First-principles data

When a freestanding sheet of tetragonal LaOBiS2 (layer number N = 1) is calculated with PBE+D3(BJ), the energy of formation is -1.82 eV per atom.